Computed values

Within HSE06, the Ta_Ga defect in zinc-blende gallium(III) arsenide (F4̄3m, No. 216) (charge 0, spin 1, about Td symmetry, nucleus: As with 4 Ga at 2.45 to 2.46 Å, 6.2 Å from the atom with the most spin, mean of 12 alike) (remark: the isotropic part lacks core polarization; in a test radical the isotropic part was over 25% off the all-electron value) is found to have a smallest-magnitude principal value of the ⁷⁵As hyperfine tensor of 3.68 MHz, an arsenic-75 hyperfine tensor eigenvalue with the middle absolute value of 3.80 MHz and a ⁷⁵As hyperfine principal component A_zz (largest in magnitude) of 4.91 MHz.